A neutral Se vacancy (V<sub>Se</sub>) (site 4 of 7) in trigonal Hf<sub>4</sub>SSe<sub>7</sub> (space group P3m1, No. 156) (36-atom cell) was studied in r²SCAN+D3(BJ), where its average outward displacement of the defect's nearest neighbors equals 0.336 Å and its max. displacement of host atoms equals 0.358 Å.
Within DFT-r2SCAN, a neutral Pd-on-Ag antisite defect (Pd<sub>Ag</sub>) (next to 8 Ba) in monoclinic Ag<sub>5</sub>PdBa<sub>6</sub> (space group C2/m, No. 12) (36-atom cell) is found to have an average outward displacement of the defect's nearest neighbors of -0.087 Å and a max. displacement of host atoms of 0.094 Å.
Within DFT-r2SCAN, a neutral Sb vacancy (V<sub>Sb</sub>) (next to 6 Ba and 1 Y) in monoclinic YBa<sub>3</sub>Sb<sub>3</sub> (space group C2/c, No. 15) (28-atom cell) is found to have an average outward displacement of the defect's nearest neighbors of 0.000 Å and a max. displacement of host atoms of 0.197 Å.
A neutral Ir vacancy (V<sub>Ir</sub>) (site 1 of 3) in tetragonal InIr<sub>4</sub>Sr<sub>2</sub>Ge<sub>3</sub> (space group P-4m2, No. 115) (30-atom cell) was studied in DFT-r2SCAN, where its average outward displacement of the defect's nearest neighbors equals -0.084 Å and its max. displacement of host atoms equals 0.115 Å.